the gas-phase dissociative electron attachment e⁻ + InH2Et → InH2⁻ + C2H5 | PBE0-D3(BJ)//ωB97X-D3(BJ) (remark: not checked against measurements) | thermochemical threshold energy at 0 K: 1.06 eV